Computed values

Within PET-OMat-S (machine-learned potential), delta-WN in P-6m2 (on the lattice of WC) is found to have a GH of 117.6 GPa, an isotropic Young's modulus in the Voigt–Reuss–Hill (VRH) scheme of 315.5 GPa, a stiffness matrix element C11 of 525.9 GPa, a stiffness matrix element C12 of 176.2 GPa, a stiffness matrix element C13 of 259.1 GPa and a stiffness matrix element C33 of 566.5 GPa. When unstrained WN (phase not stated) is measured, the Young's modulus is 390 GPa (single crystal).
tetragonal TiSi5N8 in I-4, #82 was studied in MACE-MPA-0 (machine-learned potential), where its GH equals 100.5 GPa, its isotropic Young's modulus in the Voigt–Reuss–Hill (VRH) scheme equals 262.7 GPa, its stiffness matrix element C11 equals 306.4 GPa, its stiffness matrix element C12 equals 190.4 GPa, its stiffness matrix element C13 equals 185.0 GPa and its stiffness matrix element C33 equals 313.5 GPa.